- 4H-SiC, Li_Si, 4H, Si(k) site, neutral charge state, 3 unpaired electrons, defect concentration 1×10²⁰ cm⁻³, directionally averaged: PBEsol (partly with r2SCAN force constants) + T-matrix and Boltzmann transport (remark: the same calculation in r2SCAN missed its lab check; leaves out scattering by the defect's spin or reorientation; the change in the bonds probably reaches beyond the atoms calculated; from a small supercell, whose images affect the defect strongly) κL reduction at 300 K 58 %, increase in inverse thermal conductivity at 300 K 3.3 m K/kW